DFT results

formula  case  theory  remark  result  measured
Cd in place of Ga or In at the interface of In0.25Ga0.75N on GaN(0001)  2.85×10¹⁴ per cm²  r²SCAN  a nearly equal site gives another shift  energy difference ΔE (In site in the bulk-like region of In0.25Ga0.75N minus main interfacial site) -0.06 eV  -
AuSn4(001) on hexagonal BN(0001)  -  r2SCAN+rVV10  -  shortest interfacial contact distance 3.57 Å; interfacial dipole 0.39 eV  -
YRh/AlSb(001) contact  -  r²SCAN  -  energy per unit interface area 0.11 J m⁻²  -
SiO2(amorphous)/HfO2(largely crystalline) with a layer of 75% Ta–25% Ca mixed oxide  -  r²SCAN  a learned potential made the glass  change in threshold voltage -0.268 V; additional thickness 3.000 Å; energy relative to the crystalline oxide, normalised per cation -0.116 eV  -
I41md NbAs(001) on Pm-3m UO3(110)  -  r2SCAN+rVV10 with HSE06 band edges  this method failed a lab check: a barrier's change between two metals on one substrate  n-type Schottky barrier height 0.39 eV; p-type Schottky barrier height 1.95 eV  -
WSe2(0001) deposited on hexagonal MoS2(0001)  -  r2SCAN+rVV10 with HSE06 band edges  -  barrier height for holes going from WSe2 to MoS2 0.63 eV; barrier height for electrons going from MoS2 to WSe2 0.60 eV  the interface of WSe2 with MoS2: valence band offset 0.83 eV (in size, atomically thin van der Waals heterostructure, micro-beam XPS and STM/STS), conduction band offset 0.76 eV (WSe2's edge is the higher, monolayer heterobilayer with finite twist angle, at K, micro-XPS with STM/STS)
TbAs(100) on zinc-blende BN(100)  -  r2SCAN+rVV10 with HSE06 band edges  this method failed a lab check: a barrier's change between two metals on one substrate; 4f levels left out  n-type Schottky barrier height 4.09 eV; p-type Schottky barrier height 1.70 eV  -
P-1 Fe3Al2Si3(001) on R3m InSe(0001)  -  r2SCAN+rVV10  -  separation work 0.71 J m⁻²; shortest interfacial contact distance 2.37 Å; interfacial dipole -0.09 eV  -
single-layer WSSe (S side down) contacted by Ag(111)  -  r2SCAN+rVV10  -  ideal work of separation (unrelaxed) 0.647 J m⁻²; interfacial separation d_int 2.754 Å; work function Φ of the contact 4.627 eV; vacuum level change (sheet-covered minus bare surface) -0.926 eV  -
Pnma CoB(001) on Pnma LaYO3(110)  -  r2SCAN+rVV10 with HSE06 band edges  this method failed a lab check: a barrier's change between two metals on one substrate  n-type Schottky barrier height 3.38 eV; p-type Schottky barrier height 2.98 eV  -
CdSnP2(110) deposited on ZnSe(110)  -  r2SCAN+rVV10 with dielectric-dependent hybrid r2SCAN band edges  not checked against measurements  barrier height for holes going from CdSnP2 to ZnSe 0.78 eV; barrier height for electrons going from ZnSe to CdSnP2 -0.68 eV  -
ZrS2(0001) on SrCaGe(001)  -  r2SCAN+rVV10  -  separation work 1.11 J m⁻²; shortest interfacial contact distance 2.81 Å; interfacial dipole 3.01 eV  -
Ra(100) on SiO2(100) (I-42d)  -  r2SCAN+rVV10  -  shortest interfacial contact distance 2.64 Å  -
PbS(100) on TeO3(10-11)  -  r2SCAN+rVV10  -  separation work 1.30 J m⁻²; shortest interfacial contact distance 1.61 Å; interfacial dipole -1.31 eV  -
YNiBi(110) on ZnSnP2(110)  -  r2SCAN+rVV10  -  separation work 1.55 J m⁻²; shortest interfacial contact distance 2.29 Å; interfacial dipole -1.09 eV  -
KH(100) deposited on WSe2(0001)  -  r2SCAN+rVV10 with HSE06 band edges  -  barrier height for holes going from KH to WSe2 0.17 eV; barrier height for electrons going from WSe2 to KH 3.26 eV  -
germanium in copper  -  r²SCAN  -  concentration derivative of the stacking fault energy -5.453 mJ/m² per at.%; SFE of the solute-free matrix 51.074 mJ/m²; change in crystal volume due to one solute atom 3.679 Å^3  -
PrBr3(11-20) deposited on YNiSb(100)  -  r2SCAN+rVV10 with HSE06 band edges  4f levels left out  barrier height for holes going from PrBr3 to YNiSb -3.43 eV; barrier height for electrons going from YNiSb to PrBr3 0.48 eV  -
InAs/Al0.875Ga0.125Sb, (001) orientation, at the in-plane lattice constant of Al0.875Ga0.125Sb  -  HSE06+SOC  -  barrier height for electrons going from InAs to Al0.875Ga0.125Sb 1.439 eV; barrier height for holes going from InAs to Al0.875Ga0.125Sb -0.157 eV; calculated band gap of InAs 0.187 eV; calculated band gap of Al0.875Ga0.125Sb 1.470 eV  -
GdScO3(001) deposited on hexagonal Si3N4(10-10)  -  r2SCAN+rVV10 with HSE06 band edges  4f levels left out  barrier height for holes going from GdScO3 to Si3N4 -1.80 eV; barrier height for electrons going from Si3N4 to GdScO3 -1.30 eV  -
NdMg2(110) on BeS(110)  -  r2SCAN+rVV10 with HSE06 band edges  this method failed a lab check: a barrier's change between two metals on one substrate; 4f levels left out  n-type Schottky barrier height 1.23 eV; p-type Schottky barrier height 2.85 eV  -
single-layer WSi2N4 contacted by In(101)  -  r2SCAN+rVV10 with HSE06 band edges  this method failed a lab check: a barrier's change between two contacts, against spectra  n-type Schottky barrier height 0.772 eV; p-type Schottky barrier height 1.922 eV  -
ZrNi3(10-11) on GdNbO4(110)  -  r2SCAN+rVV10 with HSE06 band edges  this method failed a lab check: a barrier's change between two metals on one substrate; 4f levels left out  n-type Schottky barrier height 1.25 eV; p-type Schottky barrier height 3.94 eV  -
HfRu(110) on SrAu2O4(112)  -  r2SCAN+rVV10  -  shortest interfacial contact distance 1.91 Å; interfacial dipole -2.06 eV  -
H as an interstitial at the interface of β-Si3N4 on Si(111)  1.95×10¹⁴ per cm²  HSE06  energies inside the insulator are largely the cost of charging the slab; an idealized interface; this method failed its lab check  ΔE (interstitial in Si bulk minus main interface site) 1.89 eV; energy of an interstitial at the interface relative to the main interface site 0.00 eV  -
P21/c HfO2(11-1) on Im-3m Ta(100)  -  r2SCAN+rVV10  an idealized interface; this method failed its lab check  frozen-ion inverse interfacial capacitance -2.7 m²/F; added EOT (electronic response only) -0.9 Å  -
Ti2GaC(0001) on InSe(0001) (P6_3/mmc)  -  r2SCAN+rVV10 with HSE06 band edges  this method failed a lab check: a barrier's change between two metals on one substrate  n-type Schottky barrier height 0.52 eV; p-type Schottky barrier height 0.60 eV  -
Fe(110) on RhF3(10-14)  -  r2SCAN+rVV10  -  shortest interfacial contact distance 1.95 Å; interfacial dipole -2.48 eV  -
Sc3CoC4/4H-SiC(000-1) contact  -  r2SCAN with HSE06 band edges  this method failed its lab check  n-type Schottky barrier height 0.90 eV; p-type Schottky barrier height 2.24 eV  -
crystalline VC/a-ZrO2  -  r²SCAN  a learned potential made the glass; this method failed its lab check  effective workfunction Φ_eff 4.225 eV  -
largely disordered HfSr/a-ZrO2  -  r²SCAN  a learned potential made the glass; this method failed its lab check  effective workfunction Φ_eff 3.271 eV  -
ScPd3/ZnO(0001) contact  -  r²SCAN  -  energy per unit interface area -1.95 J m⁻²  -